Simulation summary

3C-SiC [F-43m], Cu on Si's site, 3C polytype, charge -1, spin 1, about C3v symmetry, nucleus: Si with 4 C at 1.82 to 1.90 Å, 3.03 Å from the atom with the most spin, mean of 3 alike by HSE06 hybrid DFT (remark: the isotropic part lacks core polarization) -> Fermi-contact hyperfine coupling a for silicon-29 -5.20 MHz, b(²⁹Si) (A∥ = a + 2b) -0.72 MHz